Calculated properties

formula & symmetry & functional & remark & energy of mixing from AlGa2N3 and InGa2N3 in the Fmm2 structure [meV/atom] \\
\hline
Ga4InAlN6 & #35 & rVV10 & doubtful: the cell and its end members may not have kept one structure & 53.98 \\